{"formula": "tellurite (tellurium(IV) oxide)", "xc": "r²SCAN", "mean mass of the heavier carrier [mₑ]": 1.24, "ratio of the heavier carrier's mean mass to the lighter one's": 2.31}
{"formula": "AgTeSe", "sg": "P-3m1, trigonal", "xc": "r2SCAN+rVV10", "magnetic moment [μB/atom]": 0.00}